Computed values

crystal; space group; method; result
CoNi3Mn4; Im-3m; PBEsol+DMFT; "largest local d moment surviving at long times in the paramagnet 3.579 Bohr magnetons; highest instantaneous on-site magnetic moment of the d electrons 3.724 Bohr magnetons"
orthorhombic Al5AsTe4; Immm; hybrid DFT (HSE06); V/N 23 Å^3/atom